Computed values

LiYbSn intermetallic (F-43m, No. 216) was studied in PBE, where its ρ_calc equals 6.61 g/cm³, its signed distance to the hull of all other phases (positive above) equals 225 meV per atom, its E_coh equals 2.50 eV per atom and its electronic DOS g(EF) equals 1.48 per eV per atom.
sodium manganese fluoride (NaMn2F6) (Pc, No. 7) was studied in r2SCAN+U, where its ρ_calc equals 3.47 g/cm³ and its electronic DOS g(EF) equals 0.128 per eV per atom.
lanthanum telluride (La2Te3) (R-3m, No. 166) was studied in PBE, where its heat of formation equals -1.49 eV per atom. When La2Te3 (I-43d) is measured, the formation enthalpy is -784.9 kJ/mol.
Within r2SCAN, rubidium bismuth fluoride (RbBiF4) (P4/mmm, No. 123) is found to have a volume per atom of 17.5 Å3/atom.
sodium copper vanadium fluoride (NaCuVF6) (Pc, No. 7) was studied in r2SCAN, where its volume per atom equals 12.0 Å3/atom.
Ge2K2O7Pb2 (P-3, No. 147) was studied in r2SCAN, where its ρ_calc equals 5.43 g/cm³, its signed distance to the hull of all other phases (positive above) equals -49 meV per atom and its E_coh equals 4.45 eV per atom.
Within r2SCAN+U, NiFe2O2F4 (P42/mnm) is found to have a net magnetization of 0.00 Bohr magnetons per atom.
Within r2SCAN, EuPt2Al2 (Fmmm) is found to have a ρ_calc of 10.19 g/cm³, a signed distance to the hull of all other phases (positive above) of 134 meV per atom, an E_coh of 5.15 eV per atom and an electronic DOS g(EF) of 0.64 per eV per atom.
Within r2SCAN+U+rVV10, cesium tungsten chloride (Cs3W2Cl9) (R3m, No. 160) is found to have a heat of formation of -1.69 eV per atom. Experiment gives Cs3W2Cl9 (phase not stated) a formation enthalpy of -2507 kJ/mol (298 K, combustion and solution calorimetry).
rubidium chromium sulfide (Rb3CrS4) (Ccc2, No. 37) was studied in r2SCAN, where its μ_0M_s equals 0.00 T and its ferromagnetic stabilization energy relative to the lowest competing magnetic order equals -0.4 meV per magnetic atom.
CsCuF4 (P4/mmm) was studied in r2SCAN, where its ρ_calc equals 4.78 g/cm³, its signed distance to the hull of all other phases (positive above) equals -20 meV per atom and its E_coh equals 3.55 eV per atom.
Within r2SCAN, cesium vanadium fluoride (CsV2F6) (Imma, No. 74) is found to have a calculated band gap of 0.00 eV.